- VTi2Ta3C6 in P-1, hafnium replacing tantalum (Hf_Ta) (site 2 of 2), 1 of 6 replaced: r²SCAN density of states within about 0.4 eV of the Fermi level 0.336 states/eV per atom
- GaIn2Mg6 in P-62m, zinc replacing indium (ZnIn), 1 of 6 replaced: GGA-PBEsol (remark: doubtful) density of states within about 0.4 eV of the Fermi level 0.322 states/eV per atom
- 4H(b)-tantalum diselenide, chlorine replacing selenium (ClSe) (site 1 of 2), 1 of 24 replaced: rVV10 density of states within about 0.4 eV of the Fermi level 0.596 states/eV per atom
- A15 SnTa3, sodium replacing tantalum (NaTa), 1 of 24 replaced: r²SCAN+SOC density of states within about 0.4 eV of the Fermi level 0.830 states/eV per atom
- Cu3FeZr4 in P4/mmm: r²SCAN density of states within about 0.4 eV of the Fermi level 0.812 states/eV per atom, spin polarisation near the Fermi level -8.26 %, largest spin moment on one atom 1.851 μB
- Pd3SrSi in P4/nmm, neutral palladium vacancy (VPd) (9-fold site), 40-atom supercell: HSE density of states within about 0.4 eV of the Fermi level 0.317 states/eV per atom
- Sn3RuLa in I4mm: r²SCAN density of states within about 0.4 eV of the Fermi level 0.422 states/eV per atom
- Nb5B2As in Fmmm, neutral boron-on-arsenic antisite defect (BAs), 32-atom supercell: HSE density of states within about 0.4 eV of the Fermi level 0.227 states/eV per atom
- Co2SrC2 in I4/mmm: GGA-PBEsol density of states within about 0.4 eV of the Fermi level 0.295 states/eV per atom
- Ni2PtB in Cmcm: r²SCAN density of states within about 0.4 eV of the Fermi level 0.663 states/eV per atom
- Pd6NbSc in P4/mmm: N12 density of states within about 0.4 eV of the Fermi level 0.531 states/eV per atom
- CoHf6Se2 in P31m, tellurium replacing selenium (TeSe), 1 of 6 replaced: GGA-PBEsol density of states within about 0.4 eV of the Fermi level 0.606 states/eV per atom
- 4Hb-tantalum disulfide in P63/mmc, antimony replacing sulfur (SbS) (site 1 of 2), 1 of 24 replaced: optB88-vdW density of states within about 0.4 eV of the Fermi level 0.534 states/eV per atom
- Rh8LaMg3 in Cm, neutral rhodium vacancy (VRh) (site 2 of 4), 36-atom supercell: HISS density of states within about 0.4 eV of the Fermi level 0.482 states/eV per atom
- Ti8PdNi3 in P4/mmm, neutral Ni vacancy (site 2 of 2), 48-atom cell: r²SCAN density of states within about 0.4 eV of the Fermi level 0.828 states/eV per atom
- Al9Ga13In2N15P9 in P31m, dopants far apart: HSE density of states within about 0.4 eV of the Fermi level 0.041 states/eV per atom